DFT results

When the band of the C-C stretch of CH bonded to two C and Hf (mixed with the bend of CH bonded to two C and Hf; C-C stretch of CH3 bonded to C; the highest in wavenumber of 3 such; 2 modes per cell) at the reacting site after the step O-H* + Hf(MeCp)2Me(OMe) → O-Hf(MeCp)2Me* + MeOH on α-cristobalite SiO2(101) with 4.9 single silanols per nm² (1.6 nm² cell) is calculated with rev-vdW-DF2 (remark: such values missed their lab check in r2SCAN+rVV10; the product may have lower forms), the mean harmonic wavenumber weighted by IR intensity is 1484 cm-1.